DFT results

NaAl3Ge (space group P4/nmm, tetragonal) / r2SCAN+rVV10 / density: 3.13 g/cm³ / energy above competing phases: 48 meV/atom / cohesive energy: 3.39 eV/atom / states at Fermi level: 0.27 per eV per atom
Gd4HfN5 (space group R-3m, rhombohedral) / r²SCAN / density: 10.09 g/cm³ / energy above competing phases: 20 meV/atom / cohesive energy: 6.46 eV/atom / states at Fermi level: 0.14 per eV per atom
SmP3O9 (space group C2221, orthorhombic) / r2SCAN+rVV10 / density: 3.82 g/cm³ / energy above competing phases: -8 meV/atom
Ra3BaSrO(O2)4 (space group P4/nmm, tetragonal) / r²SCAN / density: 7.00 g/cm³ / energy above competing phases: 25 meV/atom / cohesive energy: 4.52 eV/atom